Calculated properties

Crystal; Space group; Method; Result; measured
AlCr3Nb2; R-3m, rhombohedral; DFT-r2SCAN; "crystal density 7.23 g/cc; E_hull (compound itself excluded from the hull) 142 meV per atom; cohesive energy 4.52 eV per atom; DOS at the Fermi level 0.54 per eV per atom"; -
MnBaAsF; P4/nmm, tetragonal; DFT-r2SCAN; "crystal density 5.44 g/cc; E_hull (compound itself excluded from the hull) -30 meV per atom; cohesive energy 4.48 eV per atom"; -
Tb2C3N6; C2/m, monoclinic; rev-vdW-DF2; "crystal density 5.16 g/cc; E_hull (compound itself excluded from the hull) -187 meV per atom"; -
KFeF4; Cmcm; r2SCAN+U; "crystal density 3.10 g/cc; E_hull (compound itself excluded from the hull) -13 meV per atom"; -
Pb4Hg; I4/m, tetragonal; DFT-r2SCAN; "crystal density 11.46 g/cc; E_hull (compound itself excluded from the hull) 7 meV per atom; cohesive energy 2.34 eV per atom; DOS at the Fermi level 0.48 per eV per atom"; Hg0.2Pb0.8 (fcc solid solution, Fm-3m): density 11.8 g/cm³ (X-ray density)
PdFeSr2O6; C2/m, monoclinic; r2SCAN+U; "crystal density 5.98 g/cc; E_hull (compound itself excluded from the hull) 39 meV per atom; DOS at the Fermi level 0.80 per eV per atom"; -
SnNiSr; Pnma, orthorhombic; DFT-r2SCAN; "crystal density 6.38 g/cc; E_hull (compound itself excluded from the hull) 132 meV per atom; cohesive energy 3.63 eV per atom; DOS at the Fermi level 0.56 per eV per atom"; -
BaZr(BO3)2; R-3c; DFT-r2SCAN; "crystal density 4.37 g/cc; E_hull (compound itself excluded from the hull) -24 meV per atom; cohesive energy 6.89 eV per atom"; -
Bi3Au8La; R3m, rhombohedral; DFT-r2SCAN; "crystal density 14.81 g/cc; E_hull (compound itself excluded from the hull) 51 meV per atom; cohesive energy 3.42 eV per atom; DOS at the Fermi level 0.23 per eV per atom"; -
CrLiSi2O6; C2/c, monoclinic; r2SCAN+U; "crystal density 3.43 g/cc; E_hull (compound itself excluded from the hull) -8 meV per atom"; -
BaCaMgP2; Cmc21; DFT-r2SCAN; "crystal density 3.30 g/cc; E_hull (compound itself excluded from the hull) -26 meV per atom; cohesive energy 3.79 eV per atom"; -
Ba2CaGe2N2; P21/m; DFT-r2SCAN; "crystal density 4.82 g/cc; E_hull (compound itself excluded from the hull) 38 meV per atom; cohesive energy 4.14 eV per atom; DOS at the Fermi level 0.17 per eV per atom"; -
Al2Sr3N4; Pnna, orthorhombic; DFT-r2SCAN; "crystal density 4.39 g/cc; E_hull (compound itself excluded from the hull) -31 meV per atom; cohesive energy 4.74 eV per atom"; Al2Sr3N4 (orthorhombic): density 4.38 g/cm³ (single crystal, calculated from lattice parameters)
WLuN2; P-1, triclinic; r2SCAN+rVV10; "crystal density 14.28 g/cc; E_hull (compound itself excluded from the hull) 153 meV per atom; cohesive energy 6.87 eV per atom"; -
Tl6TeO12; R-3, rhombohedral; r2SCAN+rVV10; "crystal density 10.02 g/cc; E_hull (compound itself excluded from the hull) -33 meV per atom; cohesive energy 3.63 eV per atom"; -
CuAg2AsTe4; I-42m, tetragonal; r2SCAN+rVV10; "crystal density 6.13 g/cc; E_hull (compound itself excluded from the hull) 84 meV per atom; cohesive energy 2.91 eV per atom; DOS at the Fermi level 0.43 per eV per atom"; -
In3Ti10Sb3; P-62m, hexagonal; DFT-r2SCAN; "crystal density 6.53 g/cc; E_hull (compound itself excluded from the hull) 53 meV per atom; cohesive energy 4.22 eV per atom; DOS at the Fermi level 0.63 per eV per atom"; -
Y2TiAl3; R-3m; DFT-PBEsol; "crystal density 4.16 g/cc; E_hull (compound itself excluded from the hull) -8 meV per atom; DOS at the Fermi level 0.65 per eV per atom"; -
ZrNd2CaN4; Fmm2, orthorhombic; DFT-r2SCAN; "crystal density 6.28 g/cc; E_hull (compound itself excluded from the hull) 63 meV per atom"; -
RuSrO4; I4_1/a, tetragonal; DFT-r2SCAN; "crystal density 4.80 g/cc; E_hull (compound itself excluded from the hull) -2 meV per atom; cohesive energy 5.05 eV per atom"; -
VTaO4; I4_1md, tetragonal; DFT-r2SCAN; "crystal density 7.42 g/cc; E_hull (compound itself excluded from the hull) -35 meV per atom; cohesive energy 6.94 eV per atom"; -
La6FeSn2; Fm-3m; DFT-r2SCAN; "crystal density 6.73 g/cc; E_hull (compound itself excluded from the hull) 30 meV per atom; cohesive energy 4.33 eV per atom; DOS at the Fermi level 0.66 per eV per atom"; -
Y2SrS4; Pnma, orthorhombic; DFT-r2SCAN; "crystal density 3.79 g/cc; E_hull (compound itself excluded from the hull) -38 meV per atom; cohesive energy 5.58 eV per atom"; density 3.82 g/cm³ (orthorhombic, X-ray density)
MnMo2S4; C2/m; DFT-r2SCAN; "crystal density 5.20 g/cc; E_hull (compound itself excluded from the hull) 40 meV per atom; cohesive energy 4.67 eV per atom"; -
MgAgAs-type SnAuLu; -; DFT-r2SCAN; "crystal density 11.28 g/cc; E_hull (compound itself excluded from the hull) -162 meV per atom; cohesive energy 4.52 eV per atom; DOS at the Fermi level 0.03 per eV per atom"; -
SrLa2Te4; I-42d; DFT-r2SCAN; "crystal density 6.17 g/cc; E_hull (compound itself excluded from the hull) 11 meV per atom; cohesive energy 4.60 eV per atom"; -
grattarolaite (Fe3O7P); R3m, rhombohedral; r2SCAN+U; "crystal density 4.03 g/cc; E_hull (compound itself excluded from the hull) 6 meV per atom"; density 4.06 g/cm³ (single crystal, 298 K, X-ray diffraction)
In4BiP3; Amm2; r2SCAN+rVV10; "crystal density 5.59 g/cc; E_hull (compound itself excluded from the hull) 76 meV per atom; cohesive energy 3.17 eV per atom; DOS at the Fermi level 0.02 per eV per atom"; -
Zn5Ca; P6/mmm, hexagonal; DFT-r2SCAN; "crystal density 5.97 g/cc; E_hull (compound itself excluded from the hull) -20 meV per atom; cohesive energy 1.84 eV per atom; DOS at the Fermi level 0.31 per eV per atom"; -
CuCo8Hf3; R3m, rhombohedral; DFT-r2SCAN; "crystal density 11.28 g/cc; E_hull (compound itself excluded from the hull) 38 meV per atom; cohesive energy 5.27 eV per atom; DOS at the Fermi level 0.94 per eV per atom"; -
BaPd2As2; P4/mmm; DFT-r2SCAN; "crystal density 7.45 g/cc; E_hull (compound itself excluded from the hull) -13 meV per atom; cohesive energy 4.05 eV per atom; DOS at the Fermi level 0.25 per eV per atom"; -
ordered Mg0.2Cd0.8S; I-4, tetragonal; r2SCAN+rVV10; "crystal density 4.31 g/cc; E_hull (compound itself excluded from the hull) 13 meV per atom; cohesive energy 3.20 eV per atom"; -